compound; space group; case; method; remark; result
Al2SnBi2; I4/mmm, tetragonal; -; DFT (PBEsol); -; "reflectance at 589 nm 81.63 %; refractive index at 589 nm 1.846; extinction coefficient at 589 nm 5.665; refractive index at 193 nm 0.360; extinction coefficient at 193 nm 2.055"
BaAu2AlGa; Pmm2, orthorhombic; 1 + 1 superlattice; rSCAN; doubtful; "reflectance at 589 nm 65.09 %; refractive index at 589 nm 2.454; extinction coefficient at 589 nm 4.023"
Pd5Sn; Cmmm; -; r2SCAN meta-GGA; -; "reflectance at 589 nm 61.73 %; refractive index at 589 nm 2.311; extinction coefficient at 589 nm 3.632; extinction coefficient at 193 nm 1.641"
BaSrCd2Bi2H2; P2_1/m, monoclinic; 2 + 2 superlattice; DFT (PBEsol); -; "reflectance at 589 nm 47.03 %; refractive index at 589 nm 4.610; refractive index at 193 nm 0.831; extinction coefficient at 193 nm 1.655"
Ti3Nb3Si2; Pmm2, orthorhombic; 1 + 1 superlattice; MS-PBEl; -; "reflectance at 589 nm 57.04 %; refractive index at 589 nm 3.604; extinction coefficient at 589 nm 3.515; refractive index at 193 nm 1.683; extinction coefficient at 193 nm 2.357"
BaSrAu2As2; P-3m1, trigonal; 1 + 1 superlattice; DFT-LDA; -; "reflectance at 589 nm 49.67 %; refractive index at 589 nm 3.829; extinction coefficient at 589 nm 2.667; refractive index at 193 nm 1.611; extinction coefficient at 193 nm 1.659"
ZrTaNbN; P4mm, tetragonal; 1 + 1 superlattice; BEEF-vdW; -; "reflectance at 589 nm 57.80 %; refractive index at 589 nm 2.647; extinction coefficient at 589 nm 3.433; refractive index at 193 nm 1.586; extinction coefficient at 193 nm 2.307"
Ru2Ni4Al2C; P4/mmm; -; r2SCAN meta-GGA; -; "reflectance at 589 nm 57.91 %; refractive index at 589 nm 2.657; extinction coefficient at 589 nm 3.446; refractive index at 193 nm 2.091; extinction coefficient at 193 nm 1.795"